DFT (r2SCAN) run on ZnTi3N in Cmcm (remark: without LO-TO splitting) finished: top optical phonon = 613 cm⁻¹
DFT (r2SCAN) run on c-Hf3N4 (remark: without LO-TO splitting) finished: top optical phonon = 702 cm⁻¹
DFT (r2SCAN) run on A-site-ordered perovskite Ru4Cu3NaO12 (remark: without LO-TO splitting) finished: top optical phonon = 615 cm⁻¹
r2SCAN+rVV10 run on AlInBa2Te5 in Cmc2_1 (remark: without LO-TO splitting) finished: top optical phonon = 348 cm⁻¹
r2SCAN+rVV10 run on C4H6O6Zn in P21/c (remark: without LO-TO splitting) finished: top optical phonon = 3207 cm⁻¹
DFT (r2SCAN) run on Cu8Ga2Al in C2/m (remark: without LO-TO splitting) finished: top optical phonon = 304 cm⁻¹
r2SCAN+rVV10 run on CsSmCdSe3 in Cmcm (remark: without LO-TO splitting) finished: top optical phonon = 207 cm⁻¹
r2SCAN+rVV10 run on Sn2S3 in P2_1/m (remark: without LO-TO splitting) finished: top optical phonon = 312 cm⁻¹
r2SCAN+U run on Fe2ZnF6 in P4_2/mnm (remark: without LO-TO splitting) finished: top optical phonon = 510 cm⁻¹
r2SCAN+U run on VZnO3 in Pnma (remark: without LO-TO splitting) finished: top optical phonon = 746 cm⁻¹
DFT (r2SCAN) run on MgBa3Si2O8 in P-3 (remark: without LO-TO splitting) finished: top optical phonon = 985 cm⁻¹
DFT (r2SCAN) run on LiMgVO4 in Cmcm (remark: without LO-TO splitting) finished: top optical phonon = 919 cm⁻¹
DFT (r2SCAN) run on CrB-type SrGe in Cmcm (remark: without LO-TO splitting) finished: top optical phonon = 193 cm⁻¹
r2SCAN+rVV10 run on LaKSiS4 in P2_1 (remark: without LO-TO splitting) finished: top optical phonon = 564 cm⁻¹
r2SCAN+rVV10 run on Tl2GeSe3 in P-1 (remark: without LO-TO splitting) finished: top optical phonon = 301 cm⁻¹
r2SCAN+U run on NiPtF6 in P-31c (remark: without LO-TO splitting) finished: top optical phonon = 640 cm⁻¹
DFT (r2SCAN) run on Ta15Ba2O32 in R-3 (remark: without LO-TO splitting) finished: top optical phonon = 886 cm⁻¹
DFT (r2SCAN) run on wolframite-type TaScO4 in P2/c (remark: without LO-TO splitting) finished: top optical phonon = 831 cm⁻¹
DFT (r2SCAN) run on cubic AlK3F6 (remark: has imaginary modes; without LO-TO splitting) finished: top optical phonon = 597 cm⁻¹
r2SCAN+rVV10 run on Zr2HfS6 in C2/m (remark: without LO-TO splitting) finished: top optical phonon = 339 cm⁻¹
DFT (r2SCAN) run on Al2SrGe2O8 in P-3 (remark: without LO-TO splitting) finished: top optical phonon = 1080 cm⁻¹
r2SCAN+rVV10 run on Ga2Ca2Se2S3 in P-3m1 (remark: without LO-TO splitting) finished: top optical phonon = 467 cm⁻¹
DFT (r2SCAN) run on C40 TaGe2 (remark: without LO-TO splitting) finished: top optical phonon = 250 cm⁻¹
DFT (r2SCAN) run on MgSnTeO6 in P-31c (remark: without LO-TO splitting) finished: top optical phonon = 708 cm⁻¹